First-principles data

Within r2SCAN+rVV10, MoOF4 adsorbed on clean C54-TiSi2(001) surface (lateral cell area: 1.57 nm²) (remark: a lower, reacted state exists; the slab has a lower form) is found to have a shortest distance from the molecule's F to the surface's Ti of 2.09 Å, an elongation of the molecule's most stretched Mo-F bond on adsorption of 9 % and a net Bader charge of the adsorbed molecule of -0.95 e. MoF6 adsorbed on a full inhibitor layer of 3-hexyne (bound by hexyne → C6H9* + ½ H2; 2.8 per nm²), less one molecule per cell, on clean TiN(100) (lateral cell area: 1.78 nm²) was studied in r2SCAN+rVV10 (remark: its electronic state is in doubt), where its shortest distance from the molecule's F to the surface's Ti equals 1.99 Å, its height of the precursor's Mo above the undisturbed layer's top heavy atom equals -2.6 Å and its net Bader charge of the adsorbed molecule equals -1.85 e.